DFT results

Crystal; Symmetry; System; Theory; Remark; Result
gas-phase oxidative addition Ru(PhEt) + H2S → RuH(PhEt)(SH); -; PhEt: ethylbenzene; transition-state theory with Eckart tunneling on r2SCAN-D4//ωB97X-D3(BJ) (ωB97X-V for some structures); "the same calculation in ωB97M-V missed its lab check on rates; in ωB97M-V at 300 °C it's limited by collisions, so only an upper bound; needs a change of spin, so may be far slower; overstated, as the saddle lies below the reactants; may be far slower at low pressure"; "decadic logarithm of the infinite-pressure rate coefficient in cm³ s⁻¹ molecule⁻¹ for the triplet route at 100 °C -9.4; decadic logarithm of the infinite-pressure rate coefficient in cm³ s⁻¹ molecule⁻¹ for the triplet route at 200 °C -9.3; decadic logarithm of the infinite-pressure rate coefficient in cm³ s⁻¹ molecule⁻¹ for the triplet route at 300 °C -9.3; decadic logarithm of the infinite-pressure rate coefficient in cm³ s⁻¹ molecule⁻¹ for the triplet route at 400 °C -9.3"
zircon-type HfSiO₄; -; vacancy-fluorine pair (VHf–FO), charge -1, atom: Hf with 7 O at 1.97 to 2.28 Å and 1 F at 2.43 Å, 2.4 Å from the defect; r2SCAN ΔSCF; "such values missed their lab check, which had only other elements; the frozen core may make Hf's shifts 10 to 20% too large"; "binding-energy shift of the Hf 4f photoemission peak from its position in the defect-free material -0.32 eV; initial-state contribution to the Hf 4f core-level shift relative to the perfect crystal -0.39 eV; ΔEB(Hf 4f) due to final-state effects (vs. the pristine host) 0.07 eV"
amorphous GaZnO_x (Ga/Zn = 1/1); -; "O atom (bonded to 3 Ga and 1 Zn; 3.53 Å from the defect) at interstitial H (charge -1; as a hydroxyl; nearest metals Zn at 2.4 Å, Zn at 2.4 Å, Zn at 2.5 Å, Zn at 2.6 Å and Ga at 2.7 Å)"; HSE06 on r2SCAN geometries; "such values missed their lab check; a learned potential made the glass; metals trap two of the electrons; includes a lasting rearrangement of the glass"; ¹⁷O quadrupole coupling C_Q (eQV_zz/h) 2.39 MHz
second transition state (TS2) on the pathway in which HF₂⁻ attacks In(OH)₂(H₂O)-NHIn(OH)₂(H₂O) (a cluster representing InN) in water and breaks its In–N bond; -; "3 further explicit waters, etchant at 1 mol/L, a path on which the metal first binds the new group; at this point: In-F forms"; B3LYP-D4/C-PCM; -; "imaginary frequency magnitude 60 cm⁻¹; ∠(incoming group···central atom–leaving group) 68 °"
silicon-doped Ga₂O₃ in the α (R-3c) phase (Si on 6.25% of Ga sites, 2.6×10²¹ Si atoms per cm³); -; neutral dopants in a periodic supercell, undoped r2SCAN lattice parameters, without SOC; DFT (r2SCAN); the same calculation in HSE06 missed its lab check; "EF relative to the VB edge 5.164 eV; conduction-electron optical mass m_opt 0.552 m_0; intraband plasma frequency 2.54 eV"
amorphous indium gallium zinc oxide with an atomic ratio of In:Ga:Zn = 1:4:1; -; "O atom (bonded to 1 In, 1 Ga and 1 Zn; 2.57 Å from the defect) at interstitial H (charge -1; as a hydroxyl; nearest metals Ga at 2.5 Å, Ga at 2.6 Å, In at 2.8 Å, Ga at 2.8 Å and Ga at 3.6 Å)"; LAK on r2SCAN geometries; "such values missed their lab check; a learned potential made the glass; metals trap two of the electrons, and in HSE06 such forms are almost never as stable as charge +1"; ¹⁷O quadrupole coupling C_Q (eQV_zz/h) 4.98 MHz
ligand redistribution GaH(C₂H₅)₂(g) + SiH₄(g) → GaH₂(C₂H₅)(g) + SiH₃CH₂CH₃(g); -; -; ωB97X-D3(BJ); -; "first reactant's reacting Ga–C bond length 1.97 Å; BO_Mayer(Ga–C) of the reacting bond in reactant 1 1.01; Hirshfeld atomic charge on gallium in reactant 1 0.46 e; d(Si–H) of the reacting bond in the second reactant 1.48 Å; MBO(Si–H) for the reacting bond in the second reactant 0.96; Hirshfeld charge of the silicon atom in the second reactant 0.29 e"
amorphous In-Ga-Zn oxide (In:Ga:Zn = 3:2:1); -; "In atom (bonded to 4 O; 3.36 Å from the defect) at an O vacancy (charge 0; the missing O was bonded to 2 In, 1 Ga and 1 Zn; nearest metals In at 1.7 Å, Ga at 1.8 Å, Zn at 2.2 Å, In at 2.4 Å and In at 3.4 Å)"; LAK on r2SCAN geometries; "such values missed their lab check, which had only other elements; a learned potential made the glass; the sign means little, as η is near 1"; ¹¹⁵In nuclear quadrupole coupling constant (C_Q) -233 MHz
Si0.5Ge0.5(100), with OH on each dimer's Si and H on its Ge, on alternate sides of the row; -; etch step (*GeH)(*Si)2Si(OH) + HF(g) → (*GeH)(*Si)2SiF + H2O(g) (HF replacing OH), at the Si that starts bonded to O at 1.66, Si at 2.35, Si at 2.36 and Ge at 2.47 Å, whose 1.66 Å bond breaks, 1.22 nm² cell; transition-state theory on HSE06-D3(BJ)//r2SCAN+rVV10; "r2SCAN+rVV10 missed its lab check on barriers; one random arrangement of the alloy"; "log10 reaction rate (s⁻¹ per free site, from gas, 1 Torr, 250 °C) -3.6; log10 reaction rate (s⁻¹ per free site, from gas, 1 Torr, 600 °C) -1.3; log10(k/s⁻¹) for barrier crossing from the adsorbed state at 25 °C -8.1; log10(k/s⁻¹) for barrier crossing from the adsorbed state at 250 °C 0.5; log10(k/s⁻¹) for barrier crossing from the adsorbed state at 600 °C 5.1"
adsorbate-free Ir(111); -; P atom (bonded to 3 Cl, and to Ir of the surface) of intact adsorbed PCl3, 0.98 nm⁻² coverage; PBEsol ΔSCF on r2SCAN+rVV10 geometries; "its lab check passed, but had no case like this; at best metastable, as a reacted form is lower"; P 2p3/2 BE (vs. EF, one-point calibration to experiment) 132.24 eV
rhombohedral YOF; R3̄m, rhombohedral; yttrium-site bismuth (BiY), best-case growth conditions for incorporation, μ_Bi = 0 eV and μ_Y = -6.71 eV with the elemental standard states as zero; r2SCAN with HSE06 band edges; not checked against measurements; "ΔEf(q = +2) with the Fermi energy at the VBM -2.08 eV; ΔEf(q = +1) with the Fermi energy at the VBM -1.10 eV; ΔEf(q = 0) with the Fermi energy at the VBM 0.23 eV; E_form (EF at midgap) 0.23 eV"
Mg_Mo in free-standing monolayer 2H-MoSe₂; -; -; hybrid DFT (HSE06); a charge is only barely stable; "stable defect charge q (EF = midgap) -1 e; upper end of the range of stable charges 1 e; stable charge state, min. -1 e"